DFT results

* a shorted capacitor of polar (Pca21) Hf0.5Zr0.5O2 (001) between Mo(110) electrodes, 8 cation planes thick, ordered alloy, bcc Mo strained to fit the film, abrupt single-domain model, polarization counted from cubic fluorite, with Zn in place of all the outermost cations and 1 O removed for each outermost cation at its top interface, polarized away from the top interface: r²SCAN+rVV10 (remark: not checked against measurements) top-interface n-type SBH change from its stoichiometric value 0.83 eV
* (001)-oriented polar orthorhombic ZrO$_2$ (space group Pca2_1) between short-circuited (110)-oriented tungsten electrodes, 8 cation planes thick, bcc W strained to fit the film, abrupt single-domain model, polarization counted from cubic fluorite, with 1/2 O added for each outermost cation at its top interface, polarized toward the top interface: TASK on r²SCAN+rVV10 geometries (remark: not checked against measurements) top-interface n-type SBH change from its stoichiometric value -0.71 eV
* a shorted capacitor of polar (Pca21) ZrO2 (001) between Ti-ended TiN(111) electrodes, 8 cation planes thick, rock-salt TiN strained to fit the film, abrupt single-domain model, polarization counted from cubic fluorite, with 1/2 H added for each outermost cation at its top interface, polarized away from the top interface: r²SCAN+rVV10 (remark: not checked against measurements; a band edge is near the Fermi level in r2SCAN+rVV10, so carriers may spill into the film; electrons in the film probably pin an interface's barrier; a band edge is near the Fermi level in r2SCAN+rVV10, so carriers may spill into the film in the reference capacitor; electrons in the film probably pin an interface's barrier in the reference capacitor) top-interface n-type SBH change from its stoichiometric value -0.12 eV
* polar orthorhombic Hf$_{0.5}$Zr$_{0.5}$O$_2$(111) thin film (space group Pca2_1) with platinum (111) top and bottom electrodes shorted together, 6 cation planes thick, ordered alloy, fcc Pt strained to fit the film, abrupt single-domain model, polarization counted from cubic fluorite, with 1/2 O removed for each outermost cation at its top interface, polarized toward the top interface: PBEsol on r²SCAN+rVV10 geometries (remark: not checked against measurements; an electrode reconstructed; an electrode reconstructed in the reference capacitor) top-interface n-type SBH change from its stoichiometric value -0.21 eV
* a shorted capacitor of polar (Pca21) Hf0.5Zr0.5O2 (001) between O-ended RuO2(100) electrodes, 8 cation planes thick, ordered alloy, rutile RuO2 strained to fit the film, abrupt single-domain model, polarization counted from cubic fluorite, with 1/2 O removed and 1/2 F added for each outermost cation at its top interface, polarized toward the top interface: r²SCAN+rVV10 (remark: not checked against measurements; an electrode reconstructed; sensitive to spin in the reference capacitor; the reference film became distorted at an interface) top-interface n-type SBH change from its stoichiometric value 0.06 eV
* wurtzite Al$_{0.67}$Sc$_{0.33}$N(0001) film sandwiched between Ti-terminated TiN(111) electrodes under short-circuit conditions, 8 cation planes thick, ordered alloy with zigzag chains of the rarer cation, rock-salt TiN strained to fit the film, single domain, with Mg in place of all the outermost cations at its top interface, polarized toward the top interface: LDA on r²SCAN+rVV10 geometries (remark: not checked against measurements; the electrode is strained by up to 5.6%; an interface reacted) top-interface n-type SBH change from its stoichiometric value -0.60 eV
* WZ AlN(0001) between (0001)-oriented ruthenium plates with no voltage across them, 8 cation planes thick, hcp Ru strained to fit the film, abrupt single-domain model, with 2/3 N added for each outermost cation at its top interface, polarized toward the top interface: r²SCAN+rVV10 (remark: not checked against measurements; sensitive to the k-mesh in the reference capacitor) top-interface n-type SBH change from its stoichiometric value -0.18 eV
* (0001)-oriented wurtzite Al$_{0.67}$Sc$_{0.33}$N between shorted (110)-oriented molybdenum electrodes, 8 cation planes thick, ordered alloy with zigzag chains of the rarer cation, bcc Mo strained to fit the film, single domain, with 1/3 F added for each outermost cation at its top interface, polarized away from the top interface: PBEsol on r²SCAN+rVV10 geometries (remark: not checked against measurements; an interface reacted) top-interface n-type SBH change from its stoichiometric value 0.02 eV